Computed values

compound	symmetry	system	method	remark	result
GeO2	-	Li migration by the interstitial mechanism, rutile, charge +1	CCSD(T) embedded in RPA+	In this method r2SCAN's two structures are level within 0.03 eV, so they probably aren't its own minimum and saddle, and its own barrier may be higher; this method missed its lab check	migration barrier (along [0 0 1]) 0.01 eV
tetragonal Ga3Ir(100) slab	P4_2/mnm	top layer 2 Ga, then 2 Ga and Ir, from the bulk band edges	HSE06	-	electron affinity 4.31 eV
tetragonal MgSrSbF	P4/nmm	substitutional lanthanum on the strontium site (La_Sr)	r2SCAN with HSE06 band edges	further charges may be stable	unpaired electrons (charge +1) 0.00; unpaired electrons (charge 0) 1
orthorhombic PdNi2La6	Immm	neutral lanthanum vacancy (V_La), 8n site at (0.31, 0.33, 0), La-rich conditions	r2SCAN	-	formation energy 1.14 eV
zinc-blende InP	F-43m	P on In's site next to P on In's site	HSE06	at or just beyond a band edge in HSE06	transition level above valence band (+3/+2) -0.04 eV; transition level below conduction band (+3/+2) 1.40 eV
YVO4	I41/amd	N on O's site	r2SCAN with HSE06 band edges	further charges may be stable	zero phonon line (hole capture at charge -1) 2.27 eV; relaxation energy (hole capture at charge -1) 0.88 eV; mean phonon energy (hole capture at charge -1) 74 meV; lower bound on the Huang Rhys factor (hole capture at charge -1) 11.8; classical barrier to nonradiative capture (hole capture at charge -1) 0.55 eV; emission peak if radiative (hole capture at charge -1) 1.39 eV
Ca5Ga2Sb6	Pbam	(100) surface, ending in Ca (out of CaGa) over Ga (out of CaGa) and Sb	r2SCAN+rVV10	-	surface energy 0.88 J/m²
Sc2Ni	Fd-3m	(110) surface, ending in half a plane of Ni over 2 Sc	r2SCAN	-	work function 3.28 eV